Relaxed structures from a DFT study of C substituting for Si at the coincidence interface of tetragonal MoSi2(110) with Ta-terminated WC-type TaN(0001)

They can include metastable forms and reference structures, such as a clean host or a free molecule. Learned potentials proposed many of the starting structures, and made any amorphous part.

A periodic cell (CMo24N27Si47Ta36), relaxed in r2SCAN with the first 30 atoms held:
135
Lattice="9.0347 0 0 4.4959 7.8367 0 -0.1181 0.2051 24.6637" pbc="T T T"
Si 6.396 1.415 0.064
Si 6.456 6.654 0.063
N 3.025 5.264 20.648
N 9.002 5.301 20.585
N 1.533 2.676 20.651
N 4.552 2.669 20.668
N 7.564 2.652 20.658
N 6.036 5.262 20.691
N 4.522 7.891 20.704
N 7.547 7.896 20.689
N 10.575 7.888 20.663
Ta 10.449 4.485 22.004
Ta 9.118 1.787 22.111
Ta 3.07 1.867 22.112
Ta 4.491 4.326 22.139
Ta 7.537 4.374 22.051
Ta 9.072 7.039 22.062
Ta 12.073 6.965 22.113
Ta 6.097 1.79 22.206
Ta 6.049 6.993 22.217
Si 8.618 5.545 24.273
Si 1.763 1.58 24.407
Si 4.114 2.877 24.397
Si 8.509 3.006 24.384
Si 4.082 5.661 24.409
Si 10.723 6.897 24.375
Mo 4.014 0.326 24.519
Mo 8.524 0.362 24.508
Mo 10.94 4.186 24.495
Mo 6.291 4.3 24.497
Si 9.818 3.406 2.036
Si 0.757 0.793 2.081
Si 5.255 0.774 2.147
Mo 3.026 2.086 2.085
Mo 7.551 2.113 2.09
Si 5.28 3.412 2.079
Si 3.017 4.7 2.06
Si 7.538 4.709 2.074
Mo 5.258 6.015 2.101
Mo 9.796 6.004 2.057
Si 7.548 7.331 2.149
Si 12.041 7.322 2.083
Mo 8.661 0.144 4.349
Mo 6.396 4.059 4.347
Mo 10.91 4.062 4.343
Si 8.665 5.366 4.344
Si 10.892 6.658 4.341
Mo 4.148 0.135 4.36
Si 1.896 1.46 4.354
Si 6.418 1.458 4.37
Si 4.12 2.747 4.353
Si 8.653 2.751 4.368
Si 4.136 5.368 4.373
Si 6.369 6.662 4.375
Si 0.74 0.793 6.62
Si 5.245 0.794 6.637
Mo 2.994 2.108 6.617
Mo 7.513 2.095 6.623
Si 5.254 3.409 6.622
Si 9.788 3.411 6.639
Si 2.975 4.7 6.635
Si 7.491 4.703 6.61
Mo 5.245 6.019 6.618
Mo 9.766 6.019 6.599
Si 12.035 7.333 6.617
Si 7.511 7.342 6.654
Mo 4.094 0.143 8.841
Si 8.646 5.384 8.833
Si 10.829 6.676 8.837
Mo 8.66 0.137 8.883
Si 6.351 1.448 8.908
Si 1.87 1.469 8.936
Si 8.62 2.738 8.919
Mo 6.364 4.052 8.865
Mo 10.872 4.077 8.887
Si 4.122 5.357 8.896
Si 6.379 6.684 8.916
Si 4.114 2.734 8.969
Si 7.51 4.771 10.896
Si 11.969 7.265 10.87
Mo 7.489 2.023 11.147
Mo 5.296 5.972 11.135
Mo 9.764 6.036 11.121
Si 0.776 0.692 11.219
Mo 2.873 2.29 11.155
Si 5.324 3.3 11.202
Si 9.667 3.436 11.227
Si 2.999 4.816 11.255
Si 7.658 7.544 11.336
C 6.203 0.102 12.097
Ta 7.581 4.429 13.397
Ta 12.147 7.025 13.437
Ta 6.044 1.797 13.464
Ta 9.161 1.861 13.494
Ta 4.489 4.379 13.493
Ta 10.673 4.378 13.515
Ta 9.126 7.055 13.54
Ta 3.078 1.679 13.631
Ta 6.061 7.033 13.552
N 7.571 2.661 14.908
N 6.063 5.282 14.926
N 9.093 5.291 14.931
N 1.563 2.67 14.989
N 4.565 2.67 14.983
N 3.062 5.276 14.963
N 7.57 7.84 15.036
N 4.559 7.908 14.961
N 10.591 7.905 14.98
Ta 7.568 4.406 16.335
Ta 3.063 1.787 16.411
Ta 6.073 1.799 16.372
Ta 9.08 1.799 16.37
Ta 4.562 4.406 16.37
Ta 10.579 4.409 16.364
Ta 6.057 7.011 16.396
Ta 9.074 7.012 16.388
Ta 12.085 7.027 16.363
N 1.542 2.663 17.812
N 4.567 2.665 17.826
N 7.565 2.663 17.801
N 3.048 5.284 17.802
N 6.054 5.278 17.811
N 9.059 5.273 17.789
N 4.541 7.889 17.819
N 7.547 7.884 17.833
N 10.574 7.897 17.813
Ta 9.073 1.793 19.243
Ta 7.548 4.407 19.213
Ta 10.56 4.41 19.213
Ta 9.05 7.024 19.23
Ta 12.07 7.016 19.243
Ta 3.046 1.793 19.26
Ta 6.065 1.792 19.258
Ta 4.544 4.408 19.251
Ta 6.041 7.018 19.275

A periodic cell (CMo24N27Si47Ta36), relaxed in r2SCAN with the first 30 atoms held:
135
Lattice="9.0347 0 0 4.4959 7.8367 0 -0.1181 0.2051 24.6637" pbc="T T T"
Si 6.396 1.415 0.064
Si 6.456 6.654 0.063
N 3.025 5.264 20.648
N 9.002 5.301 20.585
N 1.533 2.676 20.651
N 4.552 2.669 20.668
N 7.564 2.652 20.658
N 6.036 5.262 20.691
N 4.522 7.891 20.704
N 7.547 7.896 20.689
N 10.575 7.888 20.663
Ta 10.449 4.485 22.004
Ta 9.118 1.787 22.111
Ta 3.07 1.867 22.112
Ta 4.491 4.326 22.139
Ta 7.537 4.374 22.051
Ta 9.072 7.039 22.062
Ta 12.073 6.965 22.113
Ta 6.097 1.79 22.206
Ta 6.049 6.993 22.217
Si 8.618 5.545 24.273
Si 1.763 1.58 24.407
Si 4.114 2.877 24.397
Si 8.509 3.006 24.384
Si 4.082 5.661 24.409
Si 10.723 6.897 24.375
Mo 4.014 0.326 24.519
Mo 8.524 0.362 24.508
Mo 10.94 4.186 24.495
Mo 6.291 4.3 24.497
Si 9.838 3.402 2.034
Si 0.777 0.79 2.077
Si 5.274 0.769 2.146
Mo 3.047 2.083 2.083
Mo 7.571 2.109 2.086
Si 5.3 3.409 2.08
Si 3.038 4.697 2.056
Si 7.558 4.706 2.068
Mo 5.277 6.012 2.101
Mo 9.816 6.001 2.054
Si 7.569 7.328 2.147
Si 12.061 7.319 2.08
Mo 8.7 0.138 4.344
Si 1.935 1.455 4.346
Mo 6.433 4.053 4.336
Mo 10.949 4.055 4.34
Si 8.701 5.359 4.337
Si 10.93 6.651 4.334
Mo 4.185 0.129 4.36
Si 6.457 1.453 4.367
Si 4.156 2.739 4.354
Si 8.691 2.745 4.364
Si 4.176 5.363 4.371
Si 6.408 6.655 4.371
Si 0.804 0.789 6.608
Si 5.297 0.784 6.636
Mo 3.057 2.09 6.624
Mo 7.565 2.106 6.608
Si 5.316 3.402 6.607
Si 9.845 3.399 6.638
Si 3.032 4.689 6.624
Si 7.549 4.694 6.602
Mo 5.314 5.997 6.611
Mo 9.81 6.012 6.591
Si 12.095 7.327 6.607
Si 7.563 7.331 6.65
Mo 8.692 0.113 8.773
Si 8.703 5.363 8.821
Si 10.913 6.638 8.792
Mo 4.201 0.135 8.918
Si 6.462 1.431 8.891
Si 4.183 2.747 8.909
Si 8.724 2.696 8.917
Mo 6.437 4.041 8.879
Mo 10.953 4.068 8.883
Si 4.19 5.359 8.887
Si 6.412 6.711 8.935
Si 1.924 1.448 9.054
Si 12.091 7.284 10.838
Si 7.583 4.753 10.905
Mo 3.178 2.26 11.144
Mo 9.777 5.966 11.099
Si 5.343 0.654 11.247
Mo 7.639 1.964 11.152
Si 9.815 3.325 11.205
Si 5.45 3.384 11.226
Si 2.991 4.801 11.248
Mo 5.3 6.03 11.168
Si 7.515 7.46 11.325
C 13.425 7.935 12.131
Ta 7.516 4.427 13.404
Ta 12 7.017 13.443
Ta 5.951 1.835 13.501
Ta 9.076 1.796 13.484
Ta 4.431 4.391 13.48
Ta 10.613 4.369 13.52
Ta 5.978 7.086 13.538
Ta 3.028 1.683 13.637
Ta 9.05 7.029 13.558
N 7.543 2.657 14.919
N 6.009 5.29 14.928
N 9.041 5.278 14.93
N 1.519 2.66 14.985
N 4.523 2.674 14.992
N 3.028 5.278 14.961
N 7.517 7.843 15.041
N 4.505 7.903 14.988
N 10.54 7.91 14.969
Ta 7.534 4.406 16.338
Ta 3.024 1.788 16.413
Ta 6.041 1.799 16.377
Ta 9.047 1.8 16.377
Ta 4.529 4.408 16.371
Ta 10.546 4.405 16.363
Ta 6.019 7.011 16.401
Ta 9.035 7.012 16.388
Ta 12.046 7.026 16.367
N 1.518 2.664 17.816
N 4.542 2.665 17.827
N 7.541 2.664 17.805
N 3.024 5.283 17.802
N 6.03 5.277 17.812
N 9.034 5.272 17.791
N 4.517 7.888 17.823
N 7.522 7.883 17.835
N 10.55 7.896 17.814
Ta 9.061 1.793 19.245
Ta 7.535 4.408 19.215
Ta 10.547 4.41 19.213
Ta 9.037 7.024 19.23
Ta 12.057 7.016 19.244
Ta 3.033 1.793 19.261
Ta 6.053 1.792 19.26
Ta 4.532 4.407 19.252
Ta 6.028 7.018 19.277

A periodic cell (CMo24N27Si47Ta36), relaxed in r2SCAN with the first 30 atoms held:
135
Lattice="9.0347 0 0 4.4959 7.8367 0 -0.1181 0.2051 24.6637" pbc="T T T"
Si 6.396 1.415 0.064
Si 6.456 6.654 0.063
N 3.025 5.264 20.648
N 9.002 5.301 20.585
N 1.533 2.676 20.651
N 4.552 2.669 20.668
N 7.564 2.652 20.658
N 6.036 5.262 20.691
N 4.522 7.891 20.704
N 7.547 7.896 20.689
N 10.575 7.888 20.663
Ta 10.449 4.485 22.004
Ta 9.118 1.787 22.111
Ta 3.07 1.867 22.112
Ta 4.491 4.326 22.139
Ta 7.537 4.374 22.051
Ta 9.072 7.039 22.062
Ta 12.073 6.965 22.113
Ta 6.097 1.79 22.206
Ta 6.049 6.993 22.217
Si 8.618 5.545 24.273
Si 1.763 1.58 24.407
Si 4.114 2.877 24.397
Si 8.509 3.006 24.384
Si 4.082 5.661 24.409
Si 10.723 6.897 24.375
Mo 4.014 0.326 24.519
Mo 8.524 0.362 24.508
Mo 10.94 4.186 24.495
Mo 6.291 4.3 24.497
Si 9.837 3.346 2.031
Si 0.774 0.735 2.082
Si 5.274 0.711 2.145
Mo 3.044 2.026 2.086
Mo 7.57 2.054 2.094
Si 5.298 3.354 2.077
Si 3.038 4.639 2.06
Si 7.556 4.65 2.072
Mo 9.815 5.946 2.056
Mo 5.279 5.956 2.102
Si 12.059 7.264 2.076
Si 7.57 7.27 2.15
Mo 6.431 3.946 4.348
Mo 10.947 3.947 4.341
Si 8.703 5.251 4.34
Si 10.929 6.543 4.338
Mo 13.195 7.865 4.349
Si 1.934 1.347 4.352
Si 6.455 1.343 4.368
Si 4.156 2.631 4.353
Si 8.69 2.637 4.368
Si 4.173 5.254 4.368
Si 6.405 6.547 4.372
Mo 8.682 7.855 4.363
Si 0.792 0.626 6.616
Si 5.296 0.624 6.644
Mo 3.058 1.924 6.621
Mo 7.568 1.933 6.617
Si 5.307 3.24 6.618
Si 9.847 3.243 6.641
Si 3.034 4.529 6.622
Si 7.542 4.536 6.605
Mo 5.293 5.851 6.628
Mo 9.816 5.859 6.6
Si 7.565 7.172 6.643
Si 12.087 7.17 6.61
Mo 10.932 3.823 8.838
Si 8.72 5.164 8.82
Si 10.934 6.411 8.828
Si 1.94 1.238 8.93
Si 6.448 1.242 8.9
Si 8.708 2.541 8.894
Mo 6.426 3.838 8.865
Si 4.168 5.132 8.905
Si 6.412 6.452 8.918
Mo 8.692 7.749 8.913
Mo 13.213 7.778 8.881
Si 4.157 2.56 8.994
Si 7.612 4.475 10.878
Si 12.036 7.04 10.878
Mo 7.584 1.914 11.13
Mo 9.872 5.757 11.109
Si 0.735 0.544 11.219
Si 5.406 0.5 11.24
Mo 3.092 1.721 11.169
Si 5.318 3.216 11.222
Si 9.928 3.215 11.209
Mo 5.275 5.759 11.168
Si 7.594 7.005 11.225
C 12.065 5.548 12.071
Ta 7.544 4.527 13.389
Ta 12.084 7.225 13.439
Ta 5.989 1.889 13.508
Ta 9.123 1.913 13.515
Ta 4.467 4.518 13.46
Ta 10.614 4.558 13.494
Ta 6.084 7.227 13.498
Ta 9.024 7.238 13.52
Ta 3.021 1.955 13.701
N 7.558 2.757 14.91
N 6.028 5.381 14.902
N 9.076 5.389 14.914
N 3.045 0.14 15.02
N 0.054 0.158 14.96
N 6.057 0.17 14.966
N 1.506 2.792 15.014
N 4.565 2.779 15.012
N 3.038 5.385 14.976
Ta 7.549 4.488 16.327
Ta 3.04 1.877 16.43
Ta 6.058 1.879 16.381
Ta 9.059 1.88 16.379
Ta 4.545 4.493 16.373
Ta 10.558 4.498 16.37
Ta 6.039 7.091 16.381
Ta 9.051 7.096 16.373
Ta 12.066 7.104 16.362
N 1.524 2.721 17.821
N 4.557 2.722 17.833
N 7.553 2.722 17.803
N 3.035 5.339 17.803
N 6.042 5.337 17.804
N 9.044 5.335 17.785
N 4.53 7.939 17.816
N 7.534 7.937 17.828
N 10.56 7.949 17.81
Ta 9.066 1.822 19.245
Ta 7.54 4.441 19.211
Ta 10.552 4.442 19.215
Ta 12.064 7.045 19.243
Ta 9.042 7.053 19.228
Ta 3.039 1.822 19.265
Ta 6.059 1.821 19.261
Ta 4.538 4.438 19.253
Ta 6.035 7.048 19.272

A periodic cell (CMo24N27Si47Ta36), relaxed in r2SCAN with the first 30 atoms held:
135
Lattice="9.0347 0 0 4.4959 7.8367 0 -0.1181 0.2051 24.6637" pbc="T T T"
Si 6.396 1.415 0.064
Si 6.456 6.654 0.063
N 3.025 5.264 20.648
N 9.002 5.301 20.585
N 1.533 2.676 20.651
N 4.552 2.669 20.668
N 7.564 2.652 20.658
N 6.036 5.262 20.691
N 4.522 7.891 20.704
N 7.547 7.896 20.689
N 10.575 7.888 20.663
Ta 10.449 4.485 22.004
Ta 9.118 1.787 22.111
Ta 3.07 1.867 22.112
Ta 4.491 4.326 22.139
Ta 7.537 4.374 22.051
Ta 9.072 7.039 22.062
Ta 12.073 6.965 22.113
Ta 6.097 1.79 22.206
Ta 6.049 6.993 22.217
Si 8.618 5.545 24.273
Si 1.763 1.58 24.407
Si 4.114 2.877 24.397
Si 8.509 3.006 24.384
Si 4.082 5.661 24.409
Si 10.723 6.897 24.375
Mo 4.014 0.326 24.519
Mo 8.524 0.362 24.508
Mo 10.94 4.186 24.495
Mo 6.291 4.3 24.497
Si 9.832 3.397 2.038
Si 0.77 0.784 2.082
Si 5.269 0.763 2.15
Mo 3.04 2.077 2.088
Mo 7.565 2.104 2.091
Si 5.294 3.404 2.082
Si 3.03 4.69 2.063
Si 7.551 4.699 2.077
Mo 5.271 6.006 2.104
Mo 9.81 5.995 2.06
Si 7.563 7.322 2.15
Si 12.054 7.313 2.085
Mo 4.176 0.116 4.366
Mo 8.686 0.124 4.351
Si 1.923 1.444 4.355
Si 6.447 1.444 4.372
Si 4.149 2.732 4.36
Si 8.68 2.734 4.374
Mo 6.422 4.043 4.352
Mo 10.936 4.045 4.35
Si 4.163 5.349 4.376
Si 8.69 5.347 4.352
Si 6.394 6.643 4.376
Si 10.914 6.636 4.35
Si 0.775 0.767 6.614
Si 5.287 0.769 6.623
Mo 3.037 2.075 6.622
Mo 7.56 2.068 6.62
Si 3.011 4.671 6.639
Si 7.536 4.679 6.628
Mo 5.281 6.001 6.621
Mo 9.79 5.99 6.627
Si 7.548 7.309 6.649
Si 12.071 7.308 6.617
Si 5.309 3.393 6.659
Si 9.821 3.387 6.657
Mo 6.395 4.01 8.848
Si 10.881 6.616 8.84
Mo 4.167 0.137 8.902
Mo 8.706 0.109 8.87
Si 1.902 1.449 8.907
Si 6.433 1.425 8.895
Si 4.174 2.743 8.93
Mo 10.935 4.026 8.922
Si 4.169 5.336 8.91
Si 6.421 6.597 8.897
Si 8.643 2.736 8.954
Si 8.66 5.308 8.95
Si 12.019 7.26 10.892
Si 7.484 7.491 11.029
Mo 3.046 2.182 11.14
Mo 5.344 5.996 11.144
Mo 9.786 6 11.128
Si 0.772 0.719 11.218
Si 5.304 0.702 11.227
Mo 7.56 1.94 11.163
Si 5.531 3.429 11.226
Si 9.623 3.446 11.223
Si 3.01 4.785 11.234
C 7.551 6.057 12.152
Ta 7.574 4.362 13.268
Ta 12.086 7.073 13.411
Ta 6.008 1.837 13.522
Ta 9.099 1.839 13.528
Ta 4.465 4.418 13.479
Ta 10.634 4.42 13.507
Ta 5.987 7.105 13.548
Ta 9.092 7.127 13.532
Ta 3.049 1.753 13.649
N 6.031 5.3 14.897
N 9.061 5.293 14.893
N 7.555 2.636 14.955
N 1.531 2.69 14.99
N 4.546 2.697 14.992
N 3.038 5.298 14.953
N 4.527 7.915 14.975
N 7.538 7.865 15.023
N 10.559 7.92 14.968
Ta 7.548 4.41 16.305
Ta 3.038 1.802 16.416
Ta 6.057 1.805 16.386
Ta 9.057 1.805 16.386
Ta 4.543 4.422 16.366
Ta 10.557 4.422 16.358
Ta 6.034 7.02 16.393
Ta 9.049 7.02 16.375
Ta 12.06 7.032 16.361
N 1.527 2.673 17.817
N 4.551 2.674 17.83
N 7.551 2.671 17.804
N 3.033 5.291 17.796
N 6.042 5.284 17.798
N 9.041 5.281 17.775
N 4.527 7.891 17.82
N 7.532 7.889 17.828
N 10.559 7.898 17.81
Ta 9.066 1.796 19.247
Ta 4.537 4.412 19.25
Ta 7.54 4.412 19.207
Ta 10.552 4.414 19.211
Ta 9.041 7.027 19.226
Ta 12.062 7.018 19.243
Ta 3.038 1.796 19.261
Ta 6.057 1.795 19.262
Ta 6.034 7.021 19.274

A periodic cell (CMo24N27Si47Ta36), relaxed in r2SCAN with the first 30 atoms held:
135
Lattice="9.0347 0 0 4.4959 7.8367 0 -0.1181 0.2051 24.6637" pbc="T T T"
Si 6.396 1.415 0.064
Si 6.456 6.654 0.063
N 3.025 5.264 20.648
N 9.002 5.301 20.585
N 1.533 2.676 20.651
N 4.552 2.669 20.668
N 7.564 2.652 20.658
N 6.036 5.262 20.691
N 4.522 7.891 20.704
N 7.547 7.896 20.689
N 10.575 7.888 20.663
Ta 10.449 4.485 22.004
Ta 9.118 1.787 22.111
Ta 3.07 1.867 22.112
Ta 4.491 4.326 22.139
Ta 7.537 4.374 22.051
Ta 9.072 7.039 22.062
Ta 12.073 6.965 22.113
Ta 6.097 1.79 22.206
Ta 6.049 6.993 22.217
Si 8.618 5.545 24.273
Si 1.763 1.58 24.407
Si 4.114 2.877 24.397
Si 8.509 3.006 24.384
Si 4.082 5.661 24.409
Si 10.723 6.897 24.375
Mo 4.014 0.326 24.519
Mo 8.524 0.362 24.508
Mo 10.94 4.186 24.495
Mo 6.291 4.3 24.497
Si 9.823 3.419 2.041
Si 0.764 0.806 2.082
Si 5.261 0.787 2.149
Mo 3.032 2.099 2.078
Mo 7.557 2.126 2.083
Si 5.285 3.425 2.082
Si 3.024 4.715 2.059
Si 7.545 4.723 2.076
Mo 5.263 6.028 2.098
Mo 9.802 6.017 2.05
Si 12.046 7.335 2.09
Si 7.552 7.344 2.151
Mo 8.67 0.169 4.343
Mo 6.406 4.085 4.336
Mo 10.921 4.088 4.333
Si 10.905 6.684 4.346
Mo 4.157 0.16 4.355
Si 1.904 1.483 4.361
Si 6.425 1.482 4.37
Si 4.131 2.773 4.353
Si 8.664 2.775 4.366
Si 4.146 5.394 4.379
Si 8.678 5.394 4.354
Si 6.378 6.69 4.379
Si 5.263 0.83 6.645
Mo 3.014 2.144 6.602
Mo 7.526 2.141 6.601
Si 5.265 3.447 6.617
Si 9.812 3.455 6.616
Si 7.506 4.745 6.605
Mo 5.263 6.053 6.606
Mo 9.786 6.061 6.601
Si 12.045 7.369 6.627
Si 0.749 0.826 6.659
Si 3.002 4.747 6.65
Si 7.527 7.378 6.659
Mo 8.693 0.212 8.848
Si 8.658 2.817 8.836
Mo 6.362 4.1 8.836
Si 8.668 5.435 8.815
Mo 4.118 0.191 8.854
Si 1.891 1.521 8.923
Si 6.393 1.466 8.914
Mo 10.907 4.132 8.864
Si 4.119 5.458 8.946
Si 6.38 6.733 8.917
Si 4.134 2.79 8.957
Si 10.909 6.736 8.959
Si 7.485 4.848 10.864
Mo 7.541 2.263 11.033
Si 0.768 0.717 11.111
Mo 9.67 5.969 11.118
Mo 2.9 2.347 11.162
Si 5.324 3.368 11.189
Si 9.709 3.474 11.189
Si 2.957 4.989 11.234
Mo 5.33 5.987 11.175
Si 6.196 0.251 11.329
Si 7.647 7.576 11.351
C 7.698 0.735 12.392
Ta 9.133 1.887 13.445
Ta 7.546 4.451 13.386
Ta 6.01 1.845 13.482
Ta 4.464 4.392 13.478
Ta 10.62 4.367 13.529
Ta 11.979 6.879 13.458
Ta 6.03 7.039 13.537
Ta 9.086 7.016 13.546
Ta 3.066 1.671 13.623
N 7.563 2.659 14.899
N 6.035 5.267 14.924
N 9.061 5.263 14.934
N 1.56 2.644 15.004
N 4.547 2.653 14.983
N 3.054 5.215 15.013
N 7.544 7.833 15.038
N 4.536 7.863 14.96
N 10.572 7.866 14.971
Ta 7.553 4.39 16.334
Ta 3.046 1.77 16.413
Ta 6.062 1.778 16.367
Ta 9.069 1.775 16.357
Ta 4.55 4.382 16.376
Ta 10.566 4.382 16.375
Ta 6.037 6.999 16.392
Ta 9.055 6.997 16.388
Ta 12.073 7 16.361
N 1.53 2.648 17.816
N 7.556 2.648 17.794
N 4.559 2.65 17.827
N 3.04 5.267 17.81
N 6.045 5.266 17.811
N 9.047 5.261 17.792
N 4.532 7.877 17.815
N 7.535 7.872 17.835
N 10.565 7.885 17.81
Ta 9.068 1.785 19.239
Ta 7.543 4.401 19.213
Ta 10.554 4.402 19.216
Ta 9.044 7.018 19.229
Ta 12.065 7.009 19.242
Ta 3.04 1.785 19.26
Ta 6.061 1.785 19.256
Ta 4.541 4.4 19.253
Ta 6.036 7.012 19.274

A periodic cell (CMo24N27Si47Ta36), relaxed in r2SCAN with the first 30 atoms held:
135
Lattice="9.0347 0 0 4.4959 7.8367 0 -0.1181 0.2051 24.6637" pbc="T T T"
Si 6.396 1.415 0.064
Si 6.456 6.654 0.063
N 3.025 5.264 20.648
N 9.002 5.301 20.585
N 1.533 2.676 20.651
N 4.552 2.669 20.668
N 7.564 2.652 20.658
N 6.036 5.262 20.691
N 4.522 7.891 20.704
N 7.547 7.896 20.689
N 10.575 7.888 20.663
Ta 10.449 4.485 22.004
Ta 9.118 1.787 22.111
Ta 3.07 1.867 22.112
Ta 4.491 4.326 22.139
Ta 7.537 4.374 22.051
Ta 9.072 7.039 22.062
Ta 12.073 6.965 22.113
Ta 6.097 1.79 22.206
Ta 6.049 6.993 22.217
Si 8.618 5.545 24.273
Si 1.763 1.58 24.407
Si 4.114 2.877 24.397
Si 8.509 3.006 24.384
Si 4.082 5.661 24.409
Si 10.723 6.897 24.375
Mo 4.014 0.326 24.519
Mo 8.524 0.362 24.508
Mo 10.94 4.186 24.495
Mo 6.291 4.3 24.497
Si 9.836 3.402 2.036
Si 0.775 0.79 2.078
Si 5.273 0.769 2.146
Mo 3.045 2.083 2.084
Mo 7.569 2.11 2.088
Si 5.298 3.409 2.08
Si 3.036 4.697 2.057
Si 7.556 4.706 2.069
Mo 5.276 6.011 2.102
Mo 9.815 6.001 2.056
Si 7.567 7.327 2.148
Si 12.059 7.319 2.083
Mo 8.696 0.136 4.349
Mo 6.428 4.053 4.345
Mo 10.945 4.056 4.339
Si 8.7 5.359 4.343
Si 10.927 6.651 4.338
Mo 4.182 0.127 4.359
Si 1.931 1.454 4.35
Si 6.453 1.451 4.368
Si 4.154 2.739 4.353
Si 8.689 2.745 4.365
Si 4.172 5.362 4.374
Si 6.403 6.655 4.371
Si 0.796 0.786 6.623
Si 5.294 0.782 6.648
Mo 3.048 2.098 6.614
Mo 7.573 2.092 6.611
Si 5.311 3.4 6.611
Si 9.845 3.403 6.632
Si 3.03 4.689 6.634
Si 7.544 4.694 6.612
Mo 5.301 6.012 6.628
Mo 9.816 6.004 6.596
Si 7.556 7.329 6.635
Si 12.089 7.327 6.609
Mo 4.204 0.158 8.835
Si 8.706 5.4 8.823
Si 10.917 6.647 8.832
Mo 8.718 0.14 8.878
Si 6.435 1.427 8.893
Si 4.174 2.744 8.922
Si 8.702 2.725 8.889
Mo 6.429 4.03 8.87
Mo 10.951 4.053 8.895
Si 4.188 5.357 8.911
Si 6.443 6.681 8.946
Si 1.959 1.423 8.982
Si 7.629 4.68 10.867
Si 12.037 7.292 10.895
Mo 7.561 2.034 11.132
Mo 9.783 5.967 11.09
Si 0.889 0.679 11.217
Si 5.18 0.663 11.21
Mo 3.054 2.243 11.173
Si 5.411 3.354 11.229
Si 9.759 3.378 11.231
Si 3.01 4.79 11.237
Mo 5.345 5.954 11.159
C 7.588 6.072 12.142
Ta 7.409 4.319 13.424
Ta 12.062 7.066 13.41
Ta 5.976 1.793 13.521
Ta 9.069 1.837 13.526
Ta 4.425 4.396 13.491
Ta 10.61 4.409 13.513
Ta 6.046 7.125 13.488
Ta 9.045 7.067 13.511
Ta 3.034 1.759 13.66
N 6.015 5.275 14.912
N 9.044 5.288 14.915
N 7.55 2.626 14.968
N 1.509 2.683 14.992
N 4.534 2.678 15.005
N 3.029 5.295 14.958
N 7.528 7.845 15.014
N 4.524 7.904 14.962
N 10.546 7.91 14.968
Ta 7.538 4.402 16.339
Ta 3.029 1.793 16.418
Ta 6.045 1.793 16.39
Ta 9.051 1.794 16.385
Ta 4.53 4.412 16.374
Ta 10.544 4.414 16.363
Ta 6.023 7.011 16.382
Ta 9.042 7.012 16.375
Ta 12.056 7.025 16.358
N 1.52 2.667 17.818
N 4.544 2.668 17.832
N 7.544 2.662 17.812
N 3.026 5.286 17.8
N 6.032 5.281 17.806
N 9.037 5.277 17.783
N 4.522 7.884 17.816
N 7.524 7.882 17.826
N 10.553 7.892 17.812
Ta 9.063 1.792 19.248
Ta 7.536 4.409 19.215
Ta 10.549 4.411 19.213
Ta 9.038 7.025 19.227
Ta 12.059 7.015 19.242
Ta 3.034 1.793 19.262
Ta 6.054 1.792 19.264
Ta 4.533 4.409 19.252
Ta 6.03 7.018 19.272
